Simulation summary

Compound; Symmetry; Theory; αc (300 K, MLIP) [ppm/K]
ZrNb3C4; #166; a learned potential, quasi-harmonic to first order, on a structure that the potential relaxed and DFT didn't; 5.5
LiNbO3-type magnesium metastannate; -; a learned potential, quasi-harmonic to first order, on a structure that the potential relaxed and DFT didn't; 6.1